Computed values

α-quartz silicon(IV) oxide, C_i defect, charge +1, spin 1/2, about C1 symmetry, nucleus: O with 1 C at 1.17 Å, part of the defect and with the most spin by r²SCAN on HSE06 geometries (remark: a lower, rearranged state exists) → ¹⁷O quadrupole coupling constant -4.18 MHz, spin density integrated over the atom's Voronoi cell 0.443 electrons
monoclinic HfO2 (P21/c), Si on Hf's site next to a vacancy of O, charge -1, spin 1/2, on the O site with 3 Hf at a mean 2.08 Å, about C1 symmetry, nucleus: O with 3 Hf at 2.04 to 2.14 Å, 2.88 Å from the atom with the most spin by r²SCAN on HSE06 geometries → ¹⁷O quadrupole coupling constant -0.93 MHz, spin density integrated over the atom's Voronoi cell 0.023 electrons